Computed values

monoclinic Zr₂TiSe₃Te₃ (space group Cm) by HSE06+D3(BJ) -> calculated band gap 0.0 eV
monoclinic Mn₃Co₂ (space group C2/c), (001) facet, t_film = 5.8 Å by r2SCAN -> density of states within about 0.2 eV of the Fermi level 0.961 states/eV per atom, spin polarisation near the Fermi level -19.03 %, largest spin moment on one atom 3.867 μB
monoclinic Hg₂Zn₃Se₅ (space group Cm) by r2SCAN -> lattice constant a 7.157 Å, lattice constant b 4.132 Å, lattice constant c 17.28 Å
Ca3Pd4Sn2 (space group C2/m), (010) surface, 4.5 Å film by vdW-DF2 (remark: doubtful: it includes the strain energy of another functional's geometry) -> surface energy 0.6 J/m2
trigonal CoAuIn (space group P3m1) by r2SCAN -> magnetic moment 0.5 μB/atom
rhombohedral KReBr₆ (space group R3̄), Mn_{Re} defect, 1 of 4 replaced by PBEsol (remark: doubtful: the average over energy may be far from the value at the Fermi level itself, and can even change the other way) -> density of states within about 0.4 eV of the Fermi level 0.532 states/eV per atom, spin polarisation near the Fermi level 51.88 %
monoclinic SrPt₂InSb (space group P2₁/m), (010) facet, t_film = 9.0 Å by r2SCAN+SOC (remark: doubtful: it includes the strain energy of another functional's geometry) -> surface energy 0.8 J/m2
orthorhombic NaCuZrTe₃ (space group Pnma), (100) facet, t_film = 14.7 Å by r2SCAN -> surface energy 0.2 J/m2
trigonal RbAg₃CdC₆N₆ (space group P312), neutral V_{N} defect, supercell size: 34 atoms by PBEsol -> mean outward shift of the defect site's first shell of neighbours -0.234 Å, largest shift of a host atom 1.282 Å
Ti6As2O (space group C2/m) by MACE-MPA-0 (machine-learned potential) -> bulk modulus 153 GPa
rhombohedral Al₆As₅Sb (space group R3), P_{Sb} defect, 1 of 4 replaced by HSE06 -> calculated widest gap near the Fermi level 2.203 eV, calculated gap between filled and empty levels 2.203 eV
monoclinic Ti₂Pt₃S₅Se₅ (space group Cm) by HISS (remark: doubtful: the cells may differ in a second way, such as a distortion that only some of them made, so their differences needn't come from the stated change) -> calculated band gap 1.1 eV
Mo₅Se₈Te₂, Sc_{Mo} defect (site 4 of 5) in a sheet, Sc doping level: 20% by HSE06 -> work function 5.3 eV
monoclinic Hf₂CuGe (space group P2₁/m), (010) facet, t_film = 7.5 Å by SCAN+rVV10 -> work function 3.8 eV
Ca5Zn4Ga (space group P4/mmm), (101) surface, 3.5 Å film by SG4 (remark: doubtful) -> density of states within about 0.2 eV of the Fermi level 1.035 states/eV per atom
rhombohedral HgGaSbTe (space group R3m), (112̄0) facet, t_film = 8.9 Å by N12-SX -> ionization potential 5.0 eV